derived from a calculation of effective masses (r²SCAN on HSE06+D3's structure, without spin-orbit coupling) run on LuI3 (R-3) finished: electron–hole mass asymmetry at the r²SCAN level (larger mean mass divided by smaller) = 1.30
derived from a calculation of effective masses (r²SCAN on HSE06+D3's structure, without spin-orbit coupling) run on lutetium trichloride (No. 148) finished: electron–hole mass asymmetry at the r²SCAN level (larger mean mass divided by smaller) = 1.15